Simulation summary

## w-aluminum nitride, Zr at the Al position, charge -1, 2 unpaired electrons, no free-carrier scattering, 1e20 defects/cm³
r2SCAN + T-matrix and Boltzmann transport results
remark: this method missed its lab check on dopants that give free carriers; the defect's scattering is probably a little low; leaves out scattering by the defect's spin or reorientation
mean phonon-defect scattering rate (2 THz): 2.6 ns⁻¹
mean phonon-defect scattering rate (3 THz): 27 ns⁻¹
mean phonon-defect scattering rate (4 THz): 340 ns⁻¹
mean phonon-defect scattering rate (6 THz): 250 ns⁻¹
mean phonon-defect scattering rate (8 THz): 130 ns⁻¹
mean phonon-defect scattering rate (12 THz): 150 ns⁻¹

## bixbyite indium oxide, Ni interstitial defect, charge +2, 2 unpaired electrons, no free-carrier scattering, 1e20 defects/cm³
r2SCAN + T-matrix and Boltzmann transport results
remark: this method missed its lab check on dopants that give free carriers; the defect's scattering is probably a little low; leaves out scattering by the defect's spin or reorientation
mean phonon-defect scattering rate (0.5 THz): 0.032 ns⁻¹
mean phonon-defect scattering rate (1 THz): 0.58 ns⁻¹
mean phonon-defect scattering rate (1.5 THz): 3.7 ns⁻¹
mean phonon-defect scattering rate (2 THz): 17 ns⁻¹
mean phonon-defect scattering rate (3 THz): 97 ns⁻¹
mean phonon-defect scattering rate (4 THz): 100 ns⁻¹

## cubic boron arsenide, Y at the B position, charge +2, Y relaxed off the site, no free-carrier scattering, 1e20 defects/cm³
r2SCAN + T-matrix and Boltzmann transport results
remark: this method missed its lab check on dopants that give free carriers; rough, as its electronic state depends on the k-points; sensitive to a small gap between the defect's levels
mean phonon-defect scattering rate (1.5 THz): 6.4 ns⁻¹
mean phonon-defect scattering rate (2 THz): 370 ns⁻¹
mean phonon-defect scattering rate (3 THz): 89 ns⁻¹
mean phonon-defect scattering rate (4 THz): 140 ns⁻¹
mean phonon-defect scattering rate (6 THz): 100 ns⁻¹
mean phonon-defect scattering rate (8 THz): 120 ns⁻¹

## indium gallium zinc oxide (No. 160), Pt at the Ga position, ordered model, neutral, 1 unpaired electron, 1e20 defects/cm³
PBEsol (partly with r2SCAN force constants) + T-matrix and Boltzmann transport results
remark: the same calculation in r2SCAN missed its lab check; leaves out scattering by the defect's spin or reorientation; the real, disordered material conducts heat much less well
mean phonon-defect scattering rate (0.5 THz): 0.13 ns⁻¹
mean phonon-defect scattering rate (1 THz): 3.8 ns⁻¹
mean phonon-defect scattering rate (1.5 THz): 110 ns⁻¹
mean phonon-defect scattering rate (2 THz): 100 ns⁻¹
mean phonon-defect scattering rate (3 THz): 62 ns⁻¹
mean phonon-defect scattering rate (4 THz): 64 ns⁻¹

## zinc-blende silicon carbide, Fe at the C position, charge +3, 3 unpaired electrons, Fe relaxed off the site, like an interstitial beside a vacancy, no free-carrier scattering, 1e20 defects/cm³
PBEsol (partly with r2SCAN force constants) + T-matrix and Boltzmann transport results
remark: the same calculation in r2SCAN missed its lab check on dopants that give free carriers; the defect's scattering is probably a little low; leaves out scattering by the defect's spin or reorientation; from a small supercell, whose images affect the defect strongly
mean phonon-defect scattering rate (2 THz): 0.97 ns⁻¹
mean phonon-defect scattering rate (3 THz): 9.9 ns⁻¹
mean phonon-defect scattering rate (4 THz): 200 ns⁻¹
mean phonon-defect scattering rate (6 THz): 200 ns⁻¹
mean phonon-defect scattering rate (8 THz): 210 ns⁻¹
mean phonon-defect scattering rate (12 THz): 180 ns⁻¹

## diamond-cubic germanium (No. 227), P interstitial defect, charge -1, no free-carrier scattering, 1e20 defects/cm³
HSE06 (partly with r2SCAN force constants) + T-matrix and Boltzmann transport results
remark: the same calculation in r2SCAN missed its lab check on dopants that give free carriers; rough, as its electronic state depends on the k-points; rough, as an atom is too loosely held to be harmonic
mean phonon-defect scattering rate (0.5 THz): 0.047 ns⁻¹
mean phonon-defect scattering rate (1 THz): 1.0 ns⁻¹
mean phonon-defect scattering rate (1.5 THz): 49 ns⁻¹
mean phonon-defect scattering rate (2 THz): 100 ns⁻¹
mean phonon-defect scattering rate (3 THz): 75 ns⁻¹
mean phonon-defect scattering rate (4 THz): 53 ns⁻¹

## monoclinic gallium oxide, Fe interstitial defect, charge +3, 5 unpaired electrons, no free-carrier scattering, 1e20 defects/cm³
PBEsol (partly with r2SCAN force constants) + T-matrix and Boltzmann transport results
remark: the same calculation in r2SCAN missed its lab check on dopants that give free carriers; the defect's scattering is probably a little low; leaves out scattering by the defect's spin or reorientation; rough, as a distortion around the defect is nearly unstable
mean phonon-defect scattering rate (1.5 THz): 34 ns⁻¹
mean phonon-defect scattering rate (2 THz): 210 ns⁻¹
mean phonon-defect scattering rate (3 THz): 200 ns⁻¹
mean phonon-defect scattering rate (4 THz): 160 ns⁻¹
mean phonon-defect scattering rate (6 THz): 200 ns⁻¹

## zincite (zinc oxide), N interstitial defect, charge +1, 2 unpaired electrons, no free-carrier scattering, 1e20 defects/cm³
PBEsol (partly with r2SCAN force constants) + T-matrix and Boltzmann transport results
remark: the same calculation in r2SCAN missed its lab check on dopants that give free carriers; the defect's scattering is probably a little low; leaves out scattering by the defect's spin or reorientation; from a small supercell, whose images affect the defect strongly; the longest shear waves are probably too slow
mean phonon-defect scattering rate (0.5 THz): 0.022 ns⁻¹
mean phonon-defect scattering rate (1 THz): 0.31 ns⁻¹